PBEsol run on S-decorated Σ9 [1-10] (221) symmetrical tilt GB in CsCl-type NiAl (S on Al sites), GB solute coverage = 1.35 atoms nm⁻² (remark: not checked against measurements; a lower structure may exist) finished: energy of segregation from the same kind of site in bulk NiAl to the most stable site (negative if bound) = -1.45 eV